Calculated properties

Calculations on BiSb3Se3Te3 (space group R3m) (at 3 GPa) with r²SCAN+D3(BJ) yield a volume change of -6.852 %.

Calculations on CuCdInO₃ (space group P3m1, #156) (pressurized to 20 GPa) with r²SCAN yield a volume change of -11.10 %.